First-principles data

ZrTaSi (P4/nmm) | r2SCAN (remark: doubtful) | density of states within about 0.2 eV of the Fermi level: 0.361 states/eV per atom
Y3PdAl3Si2(10-10) slab (P-62m), slab thickness = 11.8 Å | HSE06 | density of states within about 0.2 eV of the Fermi level: 0.190 states/eV per atom
CuTa2O6(1 0 0) slab (P-1), slab thickness = 7.3 Å | r2SCAN (remark: not the ground state) | electron affinity: 5.14 eV
Sc3PdNi2 (P4/mmm), Fe substituting for Ni, 1 in 8 | r2SCAN-L | density of states within about 0.4 eV of the Fermi level: 0.674 states/eV per atom
rhombohedral BaTiO3 (R3m), Cr substituting for Ti, 25% Cr | r2SCAN | net spin moment of the cell: 2 μB
TiBrCl (Cm) | PET-OMat-S+D3(BJ) (machine-learned potential) | formation energy: -1.59 eV/atom
LaAlS3 (R-3c) | HSE06 (remark: doubtful: the cell and its end members may not have kept one structure) | energy of mixing from La2S3 and Al2S3 in the R-3c structure: 37.13 meV/atom
ZrSn4S2Se8 (P3m1) | r2SCAN+D3(BJ) | lattice constant a: 3.788 Å | lattice constant c: 30.81 Å
TlCrO2Cl2 (Pmm2), free-standing 2D crystal, 1L nanosheet | LDA (remark: doubtful: the gap is so narrow that the bands may be crossed or inverted) | computed band gap: 0.02 eV
K2CuIrH6 (P-3m1), (11-20) surface, 8.4 Å film | LDA | surface energy: 0.42 J/m2
Ti3MnO8 (Cm) | r2SCAN0 | largest spin moment on one atom: 2.655 μB
MgCuAgZn6 (Cm) | PET-OMat-S (machine-learned potential) | formation energy: -0.04 eV/atom